Simulation summary

formula, space group, functional, remark, alloy formation enthalpy from the Pbam parent compounds Cs2PdTe2 and Cs2PdSe2 [meV atom⁻¹]
Cs4Pd2Te3Se, #6, r2SCAN+D3(BJ), doubtful: the cell and its end members may not have kept one structure, 6.067